DFT results

Q: What does DFT (PBEsol) give for the (110) surface plane of Hf3Co2Cu (space group P4/mmm, No. 123) (8.9 Å thick film)?
A: The work function is 3.96 eV.